Crystal & Space group & Case & Method & Remark & Net spin moment of the cell [μB] & Largest spin moment on one atom [μB] \\
\hline
LiYB4H16 & P-42m & neutral F interstitial, 44-atom cell & r²SCAN & - & 1 & 0.028 \\
CrBa3O5 & No. 140 & neutral oxygen vacancy (next to 6 Ba), supercell of 36 atoms & r²SCAN & - & 10 & 1.754 \\
Cr4InAuS8 & No. 216 & neutral native chromium interstitial, supercell of 28 atoms & AM05 & - & 28.05 & 3.640 \\
PtTiSr2O6 & No. 87 & bismuth-on-platinum substitution, 1 out of 4 & r²SCAN & doubtful & 0.111 & 0.019 \\
Cu2InMnSe4 & I-42m & Zn substituting for In, 1 in 4 & HSE & - & 15 & 4.247 \\
AuNaO2 & No. 63 & magnesium-on-gold substitution, 1 out of 8 & r²SCAN+rVV10 & - & 0.999 & 0.093 \\
SrCsF3 & No. 127 & neutral strontium vacancy, supercell of 30 atoms & GGA-PBEsol & - & 0.000 & 0.473 \\
IrFr4O4 & No. 12 & neutral oxygen vacancy, supercell of 36 atoms & GGA-PBEsol & not the ground state & 10 & 1.206 \\
ZnWO4 & P2/c & Si substituting for W, 1 in 4 & GGA-PBEsol & - & 2 & 0.517 \\
AlGdO3 perovskite & - & nickel-on-aluminum substitution, 1 out of 8 & GGA-PBEsol & - & 57 & 6.866 \\
ordered Sr0.5Ca0.5SnO3 & No. 31 & nitrogen-on-oxygen substitution (site 4 of 4), 1 out of 24 & r²SCAN+rVV10 & - & 1 & 0.731 \\
SnSb2Te4 & No. 166 & manganese-on-antimony substitution, 1 out of 8 & rVV10 & doubtful: the moment doesn't fit the electron count, so bands are partly filled on this k-mesh & 4.61 & 4.202 \\